Compound & Space group & Theory & Remark & Formation energy from the elements [eV per atom] \\
\hline
Al4ZnMgO8 & Cm & SevenNet-l3i5 (machine-learned potential) & - & -2.66 \\
ordered Sn0.5Ge0.5F4 & C2/m & r2SCAN+rVV10 & - & -2.60 \\
KLaIrO4 & I4mm & BLYP & doubtful: it includes the strain energy of another functional's geometry & -1.94 \\
HgAg2 & P6/mmm & PBE & - & 0.11 \\
Sc2InGaS6 & P-6m2 & LDA & - & -1.20 \\
TaNbN2 & P-6m2 & r²SCAN & doubtful: it includes the strain energy of another functional's geometry & -1.33 \\
Sn3N4 (tritin tetranitride) & I-43d & SCAN & doubtful: it includes the strain energy of another functional's geometry & 0.28 \\
Sn2HfBa3O9 & P-3m1 & r²SCAN & doubtful: it includes the strain energy of another functional's geometry & -2.93 \\